Computed values

compound	space group	system	functional	remark	result	observed
CaCoCrO4	Pnma, #62	-	PBE+U	-	ΔE_f -2.29 eV atom⁻¹	-
MoSeTe	P-6m2, #187	-	GLLB-SC	-	electron effective mass 0.68 m_e	-
MoN2Nb	P-3m1, #164	-	DFT-PBEsol	-	V/N 10.2 Å³/atom	-
PdAg2Cu3Sn2	Pm	-0.8% uniaxial strain along [100]	DFT (LDA)	-	V/N 15.2 Å³/atom	-
beta-N4Si3	-	uniaxial strain ∥ [1-100]: +1.2%	DFT-PBE	-	electron effective mass 0.51 m_e	N4Si3 (amorphous): electron mass = 0.5 m_e (film, approximate value)
Ge3SiO8	R-3	-1.6% uniaxial strain along [1-100]	DFT-PBEsol	-	c 8.200 Å; ρ_calc 6.209 g/cm3; mean distance to the closest neighbouring atom 1.842 Å; min. Ge–1NN distance 1.868 Å; largest Ge–ligand distance in the first coordination shell 1.961 Å; mean lateral strain ε_lat 0.405 %	-
AlNbO4	P-1, #2	-	DFT-r2SCAN	-	static dielectric constant ε_0 16.0	AlNbO4 (C2/m): static permittivity = 12 (ceramic, microwave frequency)
Bi4GeTe7	P-3m1	-	rev-vdW-DF2	-	V/N 33.3 Å³/atom	-
Co2Ni3Si10	I4/mmm, #139	-	MACE-MPA-0 (machine-learned potential)	-	V/N 13.2 Å³/atom	-
CdMgSe4Zn2	P-42m, #111	biaxial ε_∥ = +2.4%, (110) plane	DFT-PBE	doubtful	static dielectric constant ε_0 10.7	-
CdHgSeTe	Pmm2	-	DFT-PBEsol	-	ΔE_f -0.32 eV atom⁻¹	-
WSO6	P4/mmm	at 3 GPa	DFT-PBEsol	-	density of states N(E) averaged over approximately E_F ± 0.2 eV 0.435 states/eV per atom	-
HfGeSi2O8	C2	-	DFT (LDA)	doubtful: it includes the strain energy of another functional's geometry	ΔE_f -2.80 eV atom⁻¹	-
NbS6SnTi	P3m1, #156	uniaxial strain ∥ [11-20]: +1%	PBE+D3(BJ)	-	a-axis lattice constant 3.462 Å; c 17.02 Å; ρ_calc 4.222 g/cm3; mean distance to the closest neighbouring atom 2.482 Å; min. Sn–1NN distance 2.525 Å; largest Sn–ligand distance in the first coordination shell 2.536 Å	-
IrNi5Pd2Si8	Pm, #6	uniaxial strain ∥ [100]: +0.75%	DFT-PBE	-	V/N 13.3 Å³/atom	-
AlC4SiZr6	P-6m2, #187	-	PET-OMat-S (machine-learned potential)	-	compression modulus 150 GPa	-
CdPbSTe	R3m, #160	-	TPSS	-	calculated band gap E_g 0.92 eV	-
Al2Ga3N6Sc	P3m1, #156	-	PET-OMat-S (machine-learned potential)	-	V/N 11.8 Å³/atom	-
Co3Pd4Sn4	P3m1	-	DFT-PBEsol	-	density of states N(E) averaged over approximately E_F ± 0.4 eV 0.826 states/eV per atom; spin polarization near the Fermi level -3.44 %; largest atomic spin magnetic moment 0.743 Bohr magnetons	-
Al2GdO6Yb	P-3m1, #164	at a pressure of 5 GPa	r²SCAN+rVV10	4f moments left out	net magnetic moment μ 0.70 Bohr magnetons per atom	-
Ge2O8SiSn	P2/m, #10	-	DFT-r2SCAN	doubtful: it includes the strain energy of another functional's geometry	ΔE_f -2.06 eV atom⁻¹	-
Al3B5N6P2	P3m1, #156	-	r²SCAN+rVV10	-	V/N 13.1 Å³/atom	-
Ag5AuSn2	Pm, #6	lattice fixed to that of Ag5CuSn2	DFT-r2SCAN	-	density of states N(E) averaged over approximately E_F ± 0.2 eV 0.251 states/eV per atom	-
Al6As3NP2	P3m1, #156	-	MACE-MPA-0 (machine-learned potential)	-	V/N 20.3 Å³/atom	-
Co2NiAs3	P63/mcm	-	DFT-PBE	-	largest atomic spin magnetic moment 0.000 Bohr magnetons	-
VFe2Al	I4/mmm	on the lattice of MnFe2Al	DFT-PBEsol	-	compression modulus 263 GPa	-
Sc2Se2Te	R3m, #160	ε_biax = -1.5% in the (0001) plane, all other strains zero	PBE+D3(BJ)	-	calculated band gap E_g 0.00 eV	-
AlOCl	P2/c	on the lattice of FeOCl	rev-vdW-DF2	-	electron effective mass 0.39 m_e	-
AlInO4Zn	Imma, #74	uniaxial strain ∥ [010]: -3%	DFT-r2SCAN	-	E(ε) − E(0) 6.742 meV/atom; uniaxial stress (tension positive) -6.548 GPa	-
2H-CSi	P63mc, #186	uniaxial strain ∥ [0001]: -1.5%	WC	-	m_h* (harmonic average over directions) 0.621 m_e; E(ε) − E(0) 4.034 meV/atom; uniaxial stress (tension positive) -8.182 GPa	unstrained CSi (4H, P63mc): hole mass = 1 m_e (density-of-states)
AlB3N2P2	R3m, #160	at a pressure of 6 GPa	DFT-PBEsol	-	a-axis lattice constant 3.014 Å; c 29.46 Å; ρ_calc 3.211 g/cm3; mean distance to the closest neighbouring atom 1.778 Å; min. Al–1NN distance 1.847 Å; largest Al–ligand distance in the first coordination shell 1.888 Å	-
Br2Mn	-	sheet	DFT-r2SCAN	not the ground state	electron affinity (EA) 3.87 eV	-